Computed values

Task: estimate the MACE-MPA-0+D3(BJ) (machine-learned potential) result for rhombohedral GeS6Sc2Si in R3.
Answer: bulk elastic modulus 39 GPa

Q: What does SevenNet-l3i5 (machine-learned potential) give for tetragonal Ca2Ga3SiY6 in I4mm (remark: doubtful: it relaxed to a cell whose proportions differ from the given one's by over 8%)?
A: The bulk elastic modulus is 43 GPa.

Q: What does DFT-PBEsol give for CsAgSe in P63/mmc?
A: The bulk elastic modulus is 32 GPa.

Q: What does DFT-PBEsol give for orthorhombic GeSi5Sn2 in Pmm2?
A: The bulk elastic modulus is 73 GPa.

Q: What does DFT (r2SCAN) give for orthorhombic CHfTi2 in Cmmm?
A: The bulk elastic modulus is 141 GPa.

Task: estimate the PET-MAD-S 1.6 (machine-learned potential) result for monoclinic S4Te3Y4 in C2/m.
Answer: bulk elastic modulus 53 GPa

Task: estimate the DFT-PBEsol result for Sc2NiPd in P4/mmm.
Answer: bulk elastic modulus 122 GPa

Q: What does B3LYP give for orthorhombic AlGa3P2Sb2 in Cmm2?
A: The bulk elastic modulus is 59 GPa.

Q: What does MACE-MPA-0 (machine-learned potential) give for PdGa2 in Fm-3m?
A: The bulk elastic modulus is 76 GPa.

Q: What does MACE-MPA-0 (machine-learned potential) give for hexagonal AgBa2CuSb2 in P-6m2?
A: The bulk elastic modulus is 41 GPa.

Q: What does DFT-PBEsol give for MgHgZn2O4 in P3m1?
A: The bulk elastic modulus is 120 GPa.

Task: estimate the PET-OMat-S (machine-learned potential) result for WAl2Cu in P4/mmm.
Answer: bulk elastic modulus 150 GPa

Q: What does MACE-MPA-0 (machine-learned potential) give for TiRhNiAl in F-43m?
A: The bulk elastic modulus is 170 GPa.

Task: estimate the rVV10 result for triclinic Br2Cl4PdSe2 in P-1.
Answer: bulk elastic modulus 15 GPa

Q: What does HISS give for hexagonal AuIrO2 in P6_3/mmc?
A: The bulk elastic modulus is 214 GPa.

Q: What does hybrid DFT (HSE06) give for hexagonal FrO2Sc in P6_3/mmc?
A: The bulk elastic modulus is 99 GPa.

Q: What does DFT-PBEsol give for trigonal Co2In3 in P-3m1?
A: The bulk elastic modulus is 115 GPa.

Task: estimate the DFT-PBEsol result for GaAlS3 in Cc.
Answer: bulk elastic modulus 34 GPa

Q: What does DFT-PBEsol give for AgHgPO4 in Pc?
A: The bulk elastic modulus is 43 GPa.

Q: What does PET-OMat-S (machine-learned potential) give for La2PSb in P4/mmm?
A: The bulk elastic modulus is 61 GPa.

Q: What does PET-OMAD-S (machine-learned potential) give for tetragonal CHf2N3Nb2 in P4mm?
A: The bulk elastic modulus is 256 GPa.

Q: What does HSE06+D3(BJ) give for Sb3AsO4F4 in P1 (remark: doubtful: it relaxed to a cell whose proportions differ from the given one's by over 8%)?
A: The bulk elastic modulus is 12 GPa.

Task: estimate the HISS result for Sr2CaMoO6 in C2/m.
Answer: bulk elastic modulus 131 GPa

Task: estimate the vdW-DF result for cubic MgOSr3 in Pm-3m.
Answer: bulk elastic modulus 35 GPa

Task: estimate the DFT-PBEsol result for cubic KMg4Sr in F-43m.
Answer: bulk elastic modulus 22 GPa

Task: estimate the PET-OMat-S (machine-learned potential) result for trigonal Ni2P2Sc in P-3m1.
Answer: bulk elastic modulus 133 GPa

Q: What does PET-OMat-S+D3(BJ) (machine-learned potential) give for triclinic AgGaP2S4Se2 in P1?
A: The bulk elastic modulus is 29 GPa.

Task: estimate the hybrid DFT (HSE06) result for trigonal NTi6 in P-31m.
Answer: bulk elastic modulus 153 GPa

Q: What does PET-OMat-S (machine-learned potential) give for cubic AlMgPdZr in F-43m?
A: The bulk elastic modulus is 99 GPa.

Task: estimate the rVV10 result for rhombohedral S3Se2TeTi3 in R3.
Answer: bulk elastic modulus 36 GPa

Task: estimate the PET-OMAD-S (machine-learned potential) result for monoclinic Al2Na2SSe3 in C2.
Answer: bulk elastic modulus 30 GPa

Q: What does DFT-PBEsol give for monoclinic RaS2 in C2/c?
A: The bulk elastic modulus is 36 GPa.